When C diffusion along the Σ7 (321)[-111] symmetric tilt grain boundary in bcc Mo is calculated with r²SCAN (remark: this method missed its lab check), the diffusion activation energy along [1̄11], including any defect formation is 0.55 eV, the diffusion activation energy along [14̄5], including any defect formation is 2.73 eV, the change in diffusion activation energy from bulk to boundary (direction of lowest activation energy) is -0.77 eV and the activation energy in the easiest direction minus the bulk value, plus the segregation energy is -2.61 eV.